Ti–O bond cleavage in Ti(OH)2F-OTi(OH)3 (a cluster model of TiO2) by F⁻ in aqueous solution, 3 additional explicit water molecules, 1 M etchant, pathway in which the metal first binds the incoming group
functional: ωB97M-V/C-PCM//B3LYP-D4
remark: this method missed its lab check; includes the metal's uptake of water; the metal may hold too few waters; forms with a further bridge, which can be much lower, were left out
Gibbs energy of the product complex relative to the separated reactants (25 °C): -27.0 kJ/mol

clean InAs(110) surface, reaction AsH3(g) → AsH2* + H* (dissociative adsorption; AsH2 goes to the In atom and H to the As atom) at two bonded surface atoms (bare In and bare As), 1.57 nm² supercell
functional: r2SCAN+rVV10
length of the new As-In bond in the product: 2.62 Å
length of the new H-As bond in the product: 1.51 Å